r2SCAN+rVV10 predicts that BaTcI6 in R-3m has a cell volume per atom of 39.7 Å³ per atom.